Computed values

When Zn₂La₃N₃P₂ (I4/mmm, no. 139) is calculated with DFT-r2SCAN, the calculated energy gap is 0.00 eV.
We ran DFT-r2SCAN on Ag₂SiSe₃ (Cc, no. 9) and found that its calculated energy gap is 1.48 eV.